Computed values

[GGA-PBE] Ge2Sc2S2Te3 (Cm), at 3 GPa: directionally averaged hole effective mass (harmonic mean) = 0.372 mₑ
[PBEsol+D3(BJ)] KF (Fm-3m), +2.4% biaxial strain in the (001) plane: min. optical phonon freq. at Γ (imag. as negative) = 164.3 cm^-1
[GGA-PBEsol] δ′-NbN, +1% biaxial strain in the (0001) plane, other dimensions held (remark: without LO-TO splitting): highest optical phonon frequency at Γ = 645 cm^-1
[r²SCAN] TiWGe₂Si₂ (No. 5): ΔEf = -0.21 eV/atom